Simulation summary

Task: estimate the r2SCAN result for an isolated Cu impurity in hafnium tungsten carbide Hf₂WC₃ (C2/m).
Answer: Cu solution enthalpy 2.59 eV, dissolution energy of copper at saturation 2.59 eV, relaxation volume of the Cu solute 9.1 Å^3 and excess of the dissolution enthalpy at saturation over its element-referenced value 0.00 eV